DFT results

Calculations on In₃AgAu₂Y₂Ca (Imm2, No. 44) with r²SCAN+SOC yield a mean density of states in a window of roughly ±0.4 eV centred on EF of 0.400 states/eV per atom.
Calculations on a neutral V-on-La antisite in LaVO3 (R-3c) (30-atom cell) with r²SCAN-L (remark: not the ground state) yield a mean density of states in a window of roughly ±0.4 eV centred on EF of 0.472 states/eV per atom, a spin polarisation of the electronic states near the Fermi level of 99.75 %, a total magnetic moment per cell of 14 μ_B and a highest spin magnetic moment among all atomic sites of 2.304 μ_B.
With r²SCAN+SOC, we obtain for a neutral Ga interstitial in lanthanum iridium gallium germanide (LaIr₂GaGe) (P4/nmm, No. 129) (30-atom host supercell) a mean density of states in a window of roughly ±0.4 eV centred on EF of 0.427 states/eV per atom.
Calculations on titanium cobalt nickel silicide (Ti₂CoNi₂Si₄) (P3̄m1, No. 164) with r²SCAN-L yield a mean density of states in a window of roughly ±0.4 eV centred on EF of 0.487 states/eV per atom.
With r²SCAN+rVV10, we obtain for a neutral Cu monovacancy in intermetallic CrCuAl (P4/nmm, No. 129) (24-atom host supercell) a mean density of states in a window of roughly ±0.4 eV centred on EF of 0.437 states/eV per atom.
With LDA, we obtain for intermetallic La₂Ni₃Pd₄ (Fmmm, No. 69) a mean density of states in a window of roughly ±0.4 eV centred on EF of 0.931 states/eV per atom.
With HSE06, we obtain for Sn substituting for In (6-fold site) in InSe (Pmmn) (1 in 12) a mean density of states in a window of roughly ±0.4 eV centred on EF of 0.142 states/eV per atom.
With rev-vdW-DF2, we obtain for a neutral Sc-on-La antisite in LaScPd6 (P4/mmm) (32-atom cell) a mean density of states in a window of roughly ±0.4 eV centred on EF of 0.568 states/eV per atom.
Calculations on Al at the Zn position (6-fold site) in intermetallic Ta₆Zn₇ (R3̄m, No. 166) (doped with 3.57% aluminum) with r2SCAN yield a mean density of states in a window of roughly ±0.4 eV centred on EF of 0.474 states/eV per atom.
Calculations on a neutral Pd vacancy (11-fold site) in Pd7AlGe2 (I4/mmm) (30-atom cell) with PBEsol yield a mean density of states in a window of roughly ±0.4 eV centred on EF of 0.316 states/eV per atom.
With r²SCAN+rVV10, we obtain for W substituting for Mo in Ti2MoPd (P4/mmm) (1 in 8) a mean density of states in a window of roughly ±0.4 eV centred on EF of 0.693 states/eV per atom.
Calculations on a neutral La interstitial in intermetallic SrLaIr (P3m1, No. 156) (27-atom host supercell) with PBEsol yield a mean density of states in a window of roughly ±0.4 eV centred on EF of 0.650 states/eV per atom.
Calculations on a neutral Au monovacancy (site 2 of 3) in intermetallic Ca₂Au₄Ga₃Sn (P4̄m2, No. 115) (30-atom host supercell) with HSE06 yield a mean density of states in a window of roughly ±0.4 eV centred on EF of 0.349 states/eV per atom.
Calculations on Al substituting for Pt in 1T-PtSe2 (P-3m1) (1 in 9) with MGGAC yield a mean density of states in a window of roughly ±0.4 eV centred on EF of 0.158 states/eV per atom.
Calculations on neutral Mg on the Rh site in magnesium rhodium zinc oxide (MgRh₃Zn₂O₈) (R3̄m, No. 166) (28-atom host supercell) with optB88-vdW yield a mean density of states in a window of roughly ±0.4 eV centred on EF of 0.614 states/eV per atom.
Calculations on W substituting for Li in LiZr3 (I4/mmm) (1 in 8) with PBEsol yield a mean density of states in a window of roughly ±0.4 eV centred on EF of 1.068 states/eV per atom.
With r²SCAN+rVV10, we obtain for Li substituting for Ag in La2NiAgZn (P21/m) (12.5% Li) a mean density of states in a window of roughly ±0.4 eV centred on EF of 0.728 states/eV per atom.
Calculations on a neutral Sn monovacancy (4-fold site) in intermetallic Ba₂ScPd₄Sn₃ (P4̄m2, No. 115) (30-atom host supercell) with r2SCAN yield a mean density of states in a window of roughly ±0.4 eV centred on EF of 0.626 states/eV per atom.
Calculations on Nb at the Ta position (14-fold site) in zirconium tantalum germanide (Zr₂Ta₃Ge₄) (P2₁/c, No. 14) (1 out of 12) with r2SCAN yield a mean density of states in a window of roughly ±0.4 eV centred on EF of 0.352 states/eV per atom.
With HSE12s, we obtain for a neutral Ti vacancy (site 5 of 5) in Ti5NbC2N4 (P3m1) (48-atom cell) a mean density of states in a window of roughly ±0.4 eV centred on EF of 0.237 states/eV per atom.
With r²SCAN+SOC, we obtain for Bi substituting for Hf in Co2HfSi2 (I4/mmm) (1 in 5) a mean density of states in a window of roughly ±0.4 eV centred on EF of 0.517 states/eV per atom.
Calculations on neutral F at an interstitial site in tin silicide (SnSi₇) (P2₁/m, No. 11) (32-atom host supercell) with HSE06 yield a mean density of states in a window of roughly ±0.4 eV centred on EF of 0.045 states/eV per atom.
Calculations on Pb substituting for Sn (site 3 of 8) in Sn8Ge7Si (P1) (1 in 16) with vdW-DF-cx yield a mean density of states in a window of roughly ±0.4 eV centred on EF of 0.143 states/eV per atom.
With AM05, we obtain for Au2Al (Cmc21) a mean density of states in a window of roughly ±0.4 eV centred on EF of 0.192 states/eV per atom.